Simulation summary

Crystal; Space group; Functional; Magnetic moment per atom [μB per atom]
Tl₂CoBr₄; P2₁/m, No. 11; r2SCAN+U+rVV10; 0.00